Simulation summary

According to PBEsol+D3(BJ), germanium carbide (GeC) (space group P3m1, No. 156) (-4.5% biaxial strain parallel to (0001), zero out-of-plane strain) has a hole conductivity effective mass (directional harmonic mean) of 0.489 m_0, a total energy per atom referenced to zero strain of 87.86 meV atom⁻¹ and a mean biaxial stress (tension positive) of -28.91 GPa.
At the PBE level, Pb2SnSe2Te (space group I4mm) (remark: doubtful: the gap is so narrow that the bands may be inverted) shows a hole conductivity effective mass (directional harmonic mean) of 0.467 m_0.
According to rVV10, tungsten molybdenum selenide (W$_3$MoSe$_8$) (space group P$\bar{6}$m2, No. 187) (fixed W$_3$MoS$_8$ cell) has a hole conductivity effective mass (directional harmonic mean) of 0.886 m_0, a G$_H$ of 66.30 GPa, an isotropic Young's modulus in the Voigt–Reuss–Hill (VRH) scheme of 166.1 GPa, an elastic stiffness c11 of 259.0 GPa and an elastic stiffness c12 of 65.54 GPa.
At the r2SCAN level, H$_4$KN$_2$Rb (space group Pm, No. 6) (uniaxial strain ε = -1.5% along [100]) (remark: doubtful) shows a hole conductivity effective mass (directional harmonic mean) of 1.733 m_0.
At the r²SCAN+rVV10 level, As$_2$Br$_2$Na$_3$P (space group Fmm2, No. 42) shows a hole conductivity effective mass (directional harmonic mean) of 0.646 m_0.
At the PBEsol level, magnesium zinc oxide (MgZn$_3$O$_4$) (space group Pmm2, No. 25) (remark: doubtful) shows a hole conductivity effective mass (directional harmonic mean) of 0.601 m_0.
At the LAK level, Al3PAsSb (space group P3m1) shows a hole conductivity effective mass (directional harmonic mean) of 0.272 m_0.
According to PBEsol, indium aluminum phosphide (InAl$_3$P$_4$) (space group Pm, No. 6) (pressurized to 1 GPa) has a hole conductivity effective mass (directional harmonic mean) of 0.369 m_0.
According to TPSS, a sheet of CrGeTe$_3$ has a hole conductivity effective mass (directional harmonic mean) of 0.223 m_0 and a highest spin magnetic moment among all atomic sites of 3.113 Bohr magnetons.
At the PBEsol level, indium gallium nitride (InGa$_2$N$_3$) (space group Cm, No. 8) (remark: doubtful) shows a hole conductivity effective mass (directional harmonic mean) of 0.231 m_0.
At the PBEsol level, yttrium indium aluminum nitride (YInAlN$_3$) (space group I4mm, No. 107) shows a hole conductivity effective mass (directional harmonic mean) of 0.301 m_0.
At the PBE level, Li2MnCl4 (space group Fmmm) (+3% biaxial strain in the (001) plane) (remark: doubtful) shows a hole conductivity effective mass (directional harmonic mean) of 2.443 m_0.
At the r2SCAN level, BLiO$_4$Pb (space group I$\bar{4}$, No. 82) shows a hole conductivity effective mass (directional harmonic mean) of 2.627 m_0.
According to PBE+D3(BJ), Al$_2$MgO$_6$Si (space group P$\bar{3}$m1, No. 164) ((0001)-plane biaxial strain: +3%) has a hole conductivity effective mass (directional harmonic mean) of 1.306 m_0, a total energy per atom referenced to zero strain of 22.62 meV atom⁻¹ and a mean biaxial stress (tension positive) of 11.39 GPa.
At the LDA level, Ge$_3$Si (space group P3m1, No. 156) (remark: doubtful: the gap is so narrow that the bands may be inverted) shows a hole conductivity effective mass (directional harmonic mean) of 0.094 m_0.
At the r2SCAN level, Hf2Zr3O10 (space group I4/mmm) (remark: doubtful) shows a hole conductivity effective mass (directional harmonic mean) of 0.730 m_0.
At the vdW-DF-cx level, Cd$_4$ClISb$_6$ (space group C2, No. 5) shows a hole conductivity effective mass (directional harmonic mean) of 0.603 m_0.
According to PBE, GeO$_4$Si (space group P2$_1$/c, No. 14) (+2% [001] uniaxial strain, lateral dimensions fixed) has a hole conductivity effective mass (directional harmonic mean) of 1.366 m_0, a total energy per atom referenced to zero strain of 4.081 meV atom⁻¹ and a σ$_{uniaxial}$ (tensile > 0) of 7.862 GPa.
According to PBE+D2, MoSTe (space group R3m, No. 160) (pressurized to 2 GPa) has a hole conductivity effective mass (directional harmonic mean) of 0.812 m_0.
At the PBEsol level, potassium silver lithium sulfide (KAg$_3$Li$_4$S$_4$) (space group P$\bar{4}$3m, No. 215) shows a hole conductivity effective mass (directional harmonic mean) of 0.481 m_0.
According to LDA, magnesium lanthanum titanium oxide (MgLa$_2$TiO$_6$) (space group P2$_1$/c, No. 14) (remark: doubtful) has a hole conductivity effective mass (directional harmonic mean) of 1.151 m_0.
At the PBE level, magnesium zinc sulfide (Mg$_6$ZnS$_7$) (space group R$\bar{3}$m, No. 166) (uniaxial strain ε = +0.75% along [0001]) shows a hole conductivity effective mass (directional harmonic mean) of 1.026 m_0, a total energy per atom referenced to zero strain of 0.380 meV atom⁻¹ and a σ$_{uniaxial}$ (tensile > 0) of 0.985 GPa.
According to vdW-DF-cx, indium aluminum phosphide (InAlP$_2$) (space group R3m, No. 160) ((0001)-plane biaxial strain: -1%) has a hole conductivity effective mass (directional harmonic mean) of 0.298 m_0.
At the PBE level, Br$_2$F$_2$PbSn (space group P4mm, No. 99) (fixed PbSnF$_2$Cl$_2$ cell) shows a hole conductivity effective mass (directional harmonic mean) of 1.345 m_0.